{"formula": "boron antimonide", "case": "Ge_{B} in a sheet, site fraction 1/16", "xc": "HSEsol", "remark": "doubtful: the step to a band edge, which was taken from another method's bands, may not hold here", "ionization energy [eV]": 5.2}
{"formula": "rhombohedral tungsten(IV) sulfide", "case": "atomically thin sheet, thickness 1 layer", "xc": "vdW-DF-cx", "cleavage energy [J/m²]": 0.4}
{"formula": "Rb2SbCl6", "case": "film with its surfaces parallel to the (111) planes, ≈12-Å-thick layer", "xc": "BLYP", "density of states within about 0.2 eV of the Fermi level [states/eV per atom]": 0.381}
{"formula": "ZrSnS2Se2", "sg": "Pm", "case": "As substituting for Se (next to 2 Sn and 1 Zr), 1 in 8", "xc": "PBE+D3(BJ)", "substitution energy [eV]": 1.5}
{"formula": "TaPO5", "sg": "P4/nmm", "xc": "DFT-PBEsol", "remark": "doubtful", "electron effective mass [electron masses]": 1.05}
{"formula": "Pd2Ni3", "sg": "Immm", "xc": "MACE-MPA-0 (machine-learned potential)", "shear modulus (Hill average) [GPa]": 61.65, "Young's modulus (Hill average) [GPa]": 166.0}
{"formula": "In3Ga2AlP6", "sg": "C2", "xc": "AM05", "theoretical band gap [eV]": 1.3}
{"formula": "ordered EuS0.5Te0.5", "sg": "P4/mmm", "xc": "DFT-PBE", "lattice constant a [Å]": 4.397, "lattice constant c [Å]": 6.232, "density [g/cm³]": 6.389, "mean distance to the nearest neighbour [Å]": 3.109, "shortest distance between two atoms [Å]": 3.109}
{"formula": "CaZn2Sb2", "sg": "P-3m1", "case": "V_{Zn}^{×}, 30-atom supercell, referenced to the pure elements", "xc": "DFT-PBEsol", "formation energy [eV]": 0.9}
{"formula": "ordered Ge0.5Si0.5O2(0 1 0) surface", "sg": "Cmmm", "case": "12.3 Å thick", "xc": "DFT-HSE06", "ionization energy [eV]": 9.0}
{"formula": "Li2PdGa(1 1 0) surface", "sg": "F-43m", "case": "8.5 Å thick", "xc": "DFT-PBE", "surface energy [J/m²]": 1.0}
{"formula": "Nb3WSi8", "sg": "Immm", "case": "V_{Nb}^{×} (site 1 of 2), 36-atom supercell, referenced to the pure elements", "xc": "PET-OMat-S (machine-learned potential)", "formation energy [eV]": 4.4}
{"formula": "C40 niobium disilicide(0001) surface", "sg": "P6222", "case": "4.4 Å thick", "measured": "NbSi2 (P6222): work function 4.19 eV (298 K)", "xc": "RPBE", "work function [eV]": 4.2}
{"formula": "ordered Sn0.5Si0.5O2", "sg": "Cmmm", "case": "V_{Si}^{×}, 24-atom supercell", "xc": "DFT-r2SCAN", "mean outward shift of the defect site's first shell of neighbours [Å]": 0.210, "largest shift of a host atom [Å]": 0.355}
{"formula": "Nb2CN", "sg": "R-3m", "case": "Bi_{Nb}, site fraction 1/14", "xc": "DFT-PBEsol", "remark": "doubtful: it includes the strain energy of another functional's geometry", "substitution energy [eV]": 7.0}
{"formula": "zincblende indium monophosphide(1 1 0) surface", "sg": "F-43m", "case": "4.2 Å thick", "measured": "bulk InP (F-43m): band gap 1.42 eV", "xc": "WC", "theoretical smallest direct gap [eV]": 1.863}
{"formula": "ordered Cd0.5Hg0.5Te(11-20) surface", "sg": "P3m1", "case": "9.2 Å thick", "xc": "DFT-r2SCAN", "mean distance to the nearest neighbour [Å]": 2.787, "distance between the film's outermost nuclei [Å]": 7.389, "shortest distance between two atoms [Å]": 2.763}
{"formula": "ordered HgSe0.8Te0.2(1 0 0) surface", "sg": "I-4m2", "case": "8.8 Å thick", "xc": "DFT-PBEsol", "theoretical band gap [eV]": 0.5}
{"formula": "hexagonal trisodium antimonide(10-11) surface", "case": "8.3 Å thick", "xc": "RPBE", "remark": "doubtful: it includes the strain energy of another functional's geometry", "surface energy [J/m²]": 0.3}
{"formula": "ordered Si0.5Sn0.5(0 1 0) surface", "sg": "Amm2", "case": "H-passivated thin film, t = 12.7 Å", "xc": "DFT-PBEsol", "distance between the film's outermost nuclei other than H [Å]": 12.59, "shortest distance between two atoms other than H [Å]": 2.349}
{"formula": "WMoTe4", "case": "Sb substituting for Te (next to 2 Mo and 1 W) in a sheet, 1 in 24", "xc": "DFT-PBE", "remark": "doubtful", "work function [eV]": 4.8}
{"formula": "ordered Ge0.2Si0.8C", "sg": "I-4m2", "case": "Si_{Ge}^{×}, 50-atom supercell, referenced to the pure elements", "xc": "PET-OMat-S (machine-learned potential)", "formation energy [eV]": -1.3}
{"formula": "B20 MnSi", "sg": "P213", "measured": "ordered moment 0.4 μB (B20, for Mn, approximate, helical ordered state)", "xc": "DFT (LDA)", "density of states within about 0.2 eV of the Fermi level [states/eV per atom]": 0.683, "spin polarisation near the Fermi level [%]": -40.17, "largest spin moment on one atom [μB]": 1.103}
{"formula": "1T-niobium(IV) selenide", "case": "Bi_{Nb}, x_Bi = 11.1%", "xc": "r2SCAN+D3(BJ)", "remark": "doubtful: a reported test of magnetic order or of stability may not show what is said of it", "density of states within about 0.4 eV of the Fermi level [states/eV per atom]": 0.376}